r²SCAN+rVV10 predicts that the reaction Hf(NMe2)4 → C8H23HfN4* + H* (by C-H scission, on the surface's metal atoms; Hf(NMe2)4 = tetrakis(dimethylamido)hafnium) at a full inhibitor layer of aniline (bound by aniline → C6H6N* + ½ H2; 3.5 per nm²) on (110)-oriented W with a (2×1) superstructure of O in threefold hollows (one O per two surface W atoms) (lateral cell area: 1.70 nm²) (remark: not checked against measurements; a product has no bond to the surface, and might desorb) has an energy of the adsorbed products relative to the separated reactants of -0.07 eV.

transition-state theory on r²SCAN+rVV10 gives HfCl4 adsorbed on a full inhibitor layer of FC6H4NH2 (bound by FC6H4NH2 + OH* → C6H5NF* + H2O; 3.3 per nm²), less one molecule per cell, on amorphous HfO2 with 6.7 OH per nm² (1.19 nm² cell, gas at 10 Pa) (remark: not checked against measurements; one patch of a glass that a learned potential made; with estimated vibrations) a log10 of the fractional coverage of physisorbed or chemisorbed intact molecules in equilibrium with the gas at 250 °C, not counting reactions of 0.0.

transition-state theory on optB88-vdW//r²SCAN+rVV10 gives bis(cyclopentadienyl)dimethylhafnium adsorbed on a full inhibitor layer of aniline (bound by aniline → C6H6N* + ½ H2; 1.9 per nm²), less one molecule per cell, on clean Ru(0001) surface (supercell area 1.57 nm², p_gas = 10 Pa) (remark: not checked against measurements; with estimated vibrations) a log10 of the fractional coverage of physisorbed or chemisorbed intact molecules in equilibrium with the gas at 250 °C, not counting reactions of -2.2.

ωB97M-V//r²SCAN+rVV10 predicts that the reaction [C6H5O3P]H* + MoO2Cl2 → [C6H5O3P]MoO2Cl* + HCl at a full inhibitor layer of phenylphosphonic acid (bound by PhPO3H2 + OH* → PC6H6O3* + H2O; 3.4 per nm²), less one molecule per cell, on amorphous SiO₂ with 4.1 OH/nm² (lateral cell area: 1.45 nm²) (remark: not checked against measurements; one patch of a glass that a learned potential made; the slab has a lower form) has an ETS relative to the separated reactants of -0.41 eV and a surface reaction barrier starting from the adsorbed state of 1.07 eV.

rev-vdW-DF2//r²SCAN+rVV10 gives the reaction C2H5O* → C2H4 + O* + H* at a full inhibitor layer of ethanol (bound by EtOH → C2H5O* + ½ H2; 6.7 per nm²) on clean TiN(100) surface (lateral cell area: 1.78 nm²) (remark: r2SCAN+rVV10 missed its lab check on layers' densities and losses) an activation energy barrier of 2.12 eV, an energy of reaction to the adsorbed products of 1.67 eV, a reaction energy after desorption of the gaseous product of 1.90 eV and a byproduct desorption energy, E_des of 0.23 eV.